Calculated properties

Task: estimate the rev-vdW-DF2 with HSE06 band edges result for Ti-site Mn (MnTi) in rhombohedral BTO (space group R3m, No. 160) (Δμi = 0 for all elements, relative to the elemental phases) (remark: not checked against measurements).
Answer: formation energy with Fermi level in mid gap 4.50 eV and most stable charge with Fermi level in mid gap 0.00 e

Task: estimate the rev-vdW-DF2//r²SCAN+rVV10 result for the ligand transfer F* + SiCl2(CH3)2 → Cl* + SiFCl(CH3)2, which hands Cl to a top Mg atom (originally bonded to 5 F) on MgF2(110) facet (lateral cell area of 1.58 nm²) (remark: not checked against measurements).
Answer: energy of the most strongly bound state found (relative to the separated reactants) -1.21 eV

Q: What does r²SCAN give for an O atom (bonded to 3 In; 2.91 Å from the defect) at an O vacancy (charge 0; the missing O was bonded to 4 In; nearest metals In at 1.9 Å, In at 2.3 Å, In at 2.6 Å, In at 2.6 Å and In at 2.8 Å) in amorphous indium gallium zinc oxide with an atomic ratio of In:Ga:Zn = 3:1:1 (remark: not checked against measurements; a learned potential made the glass; it may ionize in a larger cell; with the core hole its sign may differ)?
A: The initial-state O 1s binding-energy shift (relative to its element's mean in the defect-free film) is 0.04 eV and the initial-state O 1s binding-energy shift (relative to the same atom without the defect) is 0.23 eV.

Task: estimate the r²SCAN result for an O atom (bonded to 3 Ga; 3.96 Å from the defect) at interstitial H (charge -1; as a hydroxyl; nearest metals Ga at 2.4 Å, Ga at 2.4 Å, Ga at 2.5 Å, Ga at 2.7 Å and In at 2.9 Å) in non-crystalline In-Ga oxide of metal composition In:Ga = 1:2 (remark: such values missed their lab check; a learned potential made the glass; metals trap two of the electrons, and in HSE06 such forms are almost never as stable as charge +1; includes a lasting rearrangement of the glass).
Answer: quadrupole coupling C_Q of ¹⁷O 6.40 MHz and field-gradient asymmetry η 0.16

Task: estimate the PBEsol on HSE06 geometries result for Al-site Ca (CaAl) in α-aluminum oxide (space group R-3c, No. 167) (charge 0, spin 1/2, about C1 symmetry, nucleus: O with 4 Al at 1.87 to 2.15 Å and 1 O at 2.12 Å, 2.12 Å from the atom with the most spin).
Answer: isotropic ¹⁷O hyperfine coupling a -36.1 MHz, axial ¹⁷O hyperfine coupling b (A∥ = a + 2b) -58.7 MHz, quadrupole coupling eQVzz/h of ¹⁷O -5.56 MHz and net spin on the atom (in its Voronoi cell) 0.365 electrons

Task: estimate the r²SCAN result for an O atom (bonded to 2 In and 1 Ga; 3.65 Å from the defect) at interstitial H (charge +1; as a hydroxyl; nearest metals Ga at 2.3 Å, Ga at 2.4 Å, Ga at 2.7 Å, Ga at 2.8 Å and In at 2.9 Å) in non-crystalline In-Ga oxide of metal composition In:Ga = 1:1 (remark: such values missed their lab check; a learned potential made the glass).
Answer: quadrupole coupling C_Q of ¹⁷O 3.85 MHz and field-gradient asymmetry η 0.47

Task: estimate the optB88-vdW//rev-vdW-DF2 result for the reaction of adsorbed HCOOH with adsorbed O to give adsorbed HCOO and adsorbed OH on Ru(0001) pre-covered with 5.9 O atoms per nm² (simulation cell of 1.02 nm² in the surface plane) (remark: not checked against measurements).
Answer: reaction energy (each species adsorbed separately) -0.32 eV

Task: estimate the rev-vdW-DF2 result for Rh(Me-amd)(CO)2 adsorbed on Rh(111) precovered with 5.1 C2H5 per nm² (1.57 nm² cell, Me-amd: N,N'-dimethylacetamidinate) (remark: this method missed its lab check on clean surfaces; a ligand is bound by another atom than usual).
Answer: adsorption energy (negative if bound) -1.60 eV and change in adsorption energy from the clean surface (positive if weaker) 1.96 eV

Q: What does r²SCAN give for a Zn atom (bonded to 4 O at 1.93 to 2.26 Å) in amorphous Ga-Zn oxide (Ga:Zn = 1:5) (defect-free, quenched sample 7) (remark: such values missed their lab check; a learned potential made the glass)?
A: The quadrupole coupling C_Q of ⁶⁷Zn is 33.9 MHz and the field-gradient asymmetry η is 0.56.

Task: estimate the r²SCAN+rVV10 result for monoclinic (P21/c) Hf0.5Zr0.5O2 with Al on 6.25% of the cation sites, Ti on 3.12% of the cation sites and compensating vacancies on 1.56% of the O sites (stress-free, one quasi-random Zr15Hf14Al2TiO63 cell) (remark: not checked against measurements).
Answer: shortest edge of the pseudocubic cell 5.107 Å, middle edge of the pseudocubic cell 5.137 Å and longest edge of the pseudocubic cell 5.307 Å

Task: estimate the r²SCAN+rVV10 on rescaled r²SCAN geometries result for the bound P–vacancy pair, with the vacancy on the Rh site, in rhodium silicide (space group Pnma, No. 62) (5 Rh and 3 Si neighbouring P, after migration of one Si from its own sublattice to that of Rh, energy to create the vacancy included, P supplied by P2 gas, Rh removed to a pure Rh reservoir) (remark: not checked against measurements).
Answer: solution energy (without zero-point energy) 1.96 eV and solution energy (with zero-point energy from r2SCAN) 2.00 eV

Q: What does PBEsol on HSE06 geometries give for the complex formed by Hf-site Al and Hf-site W (AlHf–WHf) in monoclinic hafnia (space group P21/c, No. 14) (charge -2, spin 3/2, about C1 symmetry, nucleus: O with 2 Hf at 2.04 to 2.13 Å and 1 W at 2.16 Å, 2.16 Å from the atom with the most spin)?
A: The isotropic ¹⁷O hyperfine coupling a is 2.52 MHz, the axial ¹⁷O hyperfine coupling b (A∥ = a + 2b) is 1.11 MHz, the quadrupole coupling eQVzz/h of ¹⁷O is -2.39 MHz and the net spin on the atom (in its Voronoi cell) is 0.075 electrons.

Q: What does PBEsol ΔSCF on r²SCAN+rVV10 geometries give for an F atom (bonded to Si; one of 3 alike) of intact adsorbed SiF3 on bare Cu(111) surface (coverage 1.14 × 10¹⁴ cm⁻²) (remark: its lab check passed, but had no case like this)?
A: The core-level F 1s binding energy (from the Fermi level, calibrated to one measured line) is 685.45 eV.

Q: What does r²SCAN give for an O atom (bonded to 3 In and 1 Zn; 2.61 Å from the defect) at an O vacancy with one H 2.5 Å away (charge -1; as H on metal; the missing O was bonded to 2 In and 2 Zn; the metals nearest to the vacant site are In at 1.6 Å, In at 1.9 Å, In at 2.5 Å, Zn at 2.5 Å and Zn at 2.8 Å) in amorphous indium gallium zinc oxide with an atomic ratio of In:Ga:Zn = 5:1:6 (remark: such values missed their lab check; a learned potential made the glass; it may ionize in a larger cell; metals trap two of the electrons, and in HSE06 such forms are almost never as stable as charge +1; includes a lasting rearrangement of the glass)?
A: The quadrupole coupling C_Q of ¹⁷O is 2.79 MHz and the field-gradient asymmetry η is 0.41.

Q: What does r²SCAN on HSE06 geometries give for Tc on Ga's site in wurtzite GaN (space group P63mc) (charge +1, spin 1/2, about Cs symmetry, nucleus: Tc with 4 N at 1.92 to 2.01 Å, part of the defect and with the most spin) (remark: transition-metal guests' couplings missed their lab check; the orbital term is left out, and may be large)?
A: The isotropic ⁹⁹Tc hyperfine coupling a is -243 MHz and the axial ⁹⁹Tc hyperfine coupling b (A∥ = a + 2b) is 108 MHz.

Task: estimate the DD-PBE0 on HSE06 geometries result for the complex formed by As-site O and As-site Se (OAs–SeAs) in zincblende gallium(III) arsenide (space group F-43m, No. 216) (charge +1, spin 1/2, about Cs symmetry, nucleus: Ga with 4 As at 2.44 to 2.46 Å, 4.09 Å from the atom with the most spin, mean of 2 alike) (remark: this charge is never the stable one).
Answer: net spin on the atom (in its Voronoi cell) 0.025 electrons

Task: estimate the r²SCAN+rVV10 result for the reaction Si-H + CH3OH → Si-OCH3 + H2 of one molecule with one Si-H bond in hydrogenated amorphous SiC with 42 atomic percent hydrogen (simulated as Si40C44H60) (attack at Si bearing 1 H and 3 C, leaving H attached to 1 Si, one 1.48 Å bond chosen as representative) (remark: this method missed its lab check on reaction energies; the glass is a bond-switching model).
Answer: free energy of reaction (each gas at 1 bar, with the by-product removed to the gas, 25 °C) 0.16 eV, free energy of reaction (each gas at 1 bar, with the by-product removed to the gas, 400 °C) 0.43 eV and free energy of reaction (each gas at 1 bar, with the by-product removed to the gas, 900 °C) 0.74 eV

Q: What does r²SCAN give for a hydroxyl's O at interstitial H (charge -1; with two electrons trapped on metals) in low-density amorphous InGaZnO4 (4.75 g/cm³) (remark: such values missed their lab check; a learned potential made the glass; some sites may ionize in a larger cell; some sites aren't minima in HSE06; some sites include a lasting rearrangement of the glass; most sites are probably less stable than at charge +1)?
A: The size of the quadrupole coupling C_Q of ¹⁷O (mean over 34 sites) is 6.11 MHz, the size of the quadrupole coupling C_Q of ¹⁷O (lowest of 34 sites) is 4.14 MHz, the size of the quadrupole coupling C_Q of ¹⁷O (highest of 34 sites) is 7.80 MHz and the scatter (1σ) of the size of the quadrupole coupling C_Q of ¹⁷O (over 34 sites) is 0.82 MHz.

Task: estimate the optB86b-vdW on r²SCAN geometries result for interstitial Li (Li_i) in ruthenium monosilicide (space group Pm-3m, No. 221) (remark: not checked against measurements; it pushes an atom of Si off its site).
Answer: solution energy (against bulk Li) 4.80 eV

Q: What does r²SCAN give for Mn on the Co sublattice at the coincidence-site interface of B20 CoSi(001) and O-terminated α-quartz SiO2(0001) (solute on an Co site, 3.0 Å from the interface, 1.54 nm²/solute, 8:7 matched surface cells, rotated 0°, SiO2 strained by 2.9%/1.8%) (remark: not checked against measurements; an idealized interface, with no sites tried inside the SiO2; the partner has distorted; r2SCAN probably overstates its magnetism; the host has moments that may be an artifact; the interface was relaxed in a higher electronic state)?
A: The segregation energy from a substitutional site in bulk CoSi (negative if bound) is -0.44 eV.

Task: estimate the ωB97X-D3(BJ) result for gaseous BMe2(SiMe3)⁺ (doublet, cation of: dimethyl(trimethylsilyl)borane).
Answer: Hirshfeld charge on the B atom 0.27 e, Hirshfeld charge on each methyl ligand 0.10 e, Hirshfeld charge on the trimethylsilyl ligand 0.54 e, Hirshfeld spin population on the B atom 0.34, Hirshfeld spin population on each methyl ligand 0.11 and Hirshfeld spin population on the trimethylsilyl ligand 0.45

Task: estimate the r²SCAN ΔSCF on HSE06 geometries result for an O atom (bonded to 2 Hf at 2.06 to 2.36 Å and 2 Zr at 2.14 to 2.28 Å; 2.4 Å from the defect's centre; 5.4 Å into the orthorhombic Hf0.5Zr0.5O2 from the interface) at an O vacancy (charge +1; spin moment 1 μB; 4.5 Å into the orthorhombic Hf0.5Zr0.5O2 from the interface) in a stack of interface model of orthorhombic Hf0.5Zr0.5O2(100) on a-SiO2 (remark: atoms' shifts narrowly missed their lab check; one small model of the interface; the alloy is an ordered stand-in; the mean of any spin-split line).
Answer: core-level O 1s binding-energy shift (relative to the same atom without the defect) 0.23 eV

Task: estimate the HSE06 result for Zn-site Si (SiZn) in ordered Mg0.25Zn0.75Se (space group P-43m, No. 215) (chemically ordered alloy).
Answer: distance from the Si atom to its nearest neighbour, Se (charge +2) 2.31 Å, displacement of the Si atom from the lattice site (charge +2) 0.02 Å, distance from the Si atom to its nearest neighbour, Se (charge 0) 2.41 Å and displacement of the Si atom from the lattice site (charge 0) 1.56 Å

Q: What does ωB97M-V/SMD//B3LYP-D4 give for the first intermediate in the aqueous cleavage of the Si-O bond of SiF3-OAl(OH)2(H2O) (a cluster model of a silicate of Al) by water (helped by H3PO4) (3 further explicit waters, etchant at 1 mol/L, associative path; at this point: adduct)?
A: The Si-O Wiberg bond order (bond to the leaving group) is 0.80, the intrinsic atomic orbital charge on the central Si is 1.97 e and the intrinsic atomic orbital charge on the leaving O is -1.08 e.